Computed values

| Compound | Symmetry | Case | Method | Remark | Result | measured |
|---|---|---|---|---|---|---|
| LiCdPO4 | #82 | +1.6% biaxial strain in the (110) plane | PBE | - | lattice constant c 7.728 Å; density 3.636 g/cm³; mean distance to the nearest neighbour 1.720 Å; shortest distance from Cd to its first shell of neighbours 2.232 Å; longest distance from Cd to its first shell of neighbours 2.236 Å; strain normal to the (110) plane -1.629 % | - |
| anti-PbCl2-type rubidium sulfide | - | - | PBEsol | - | static dielectric constant 9 | - |
| n = 2 Ruddlesden–Popper Sr3Ti2O7 | - | -0.8% uniaxial strain along [110] | LAK | - | calculated band gap 2.5 eV | unstrained Sr3Ti2O7 (layered perovskite, I4/mmm): band gap 3.2 eV |
| Pb2MgIrO6 | #225 | - | LAK | doubtful: it includes the strain energy of another functional's geometry | formation energy -1.5 eV/atom | - |
| MoPtS4 | #187 | +0.8% uniaxial strain along [11-20] | PBE+D3(BJ) | - | lattice constant c 11.73 Å; density 6.469 g/cm³; mean distance to the nearest neighbour 2.417 Å; shortest distance from S to its first shell of neighbours 2.414 Å; longest distance from S to its first shell of neighbours 2.428 Å; mean transverse strain -0.230 % | - |
| SnSSe | #12 | - | PBE+D3(BJ) | - | formation energy -0.5 eV/atom | - |
| ordered CuS0.5Se0.5 | #187 | at 9 GPa | WC | - | density of states within about 0.4 eV of the Fermi level 0.307 states/eV per atom | - |
| Bi3Sb5 | #160 | +0.75% biaxial strain in the (0001) plane | MACE-MPA-0+D3(BJ) (machine-learned potential) | - | volume 32 Å³/atom | - |